Sr6In2NF [No. 225], substitutional Ga on the In site, 1 in 8 by PET-OMat-S (machine-learned potential) => ΔE_sub 0.4 eV
Ba2GeAs2 [P21/c], Se substituting for As (site 2 of 2), 1 in 16 by PBEsol => ΔE_sub -0.7 eV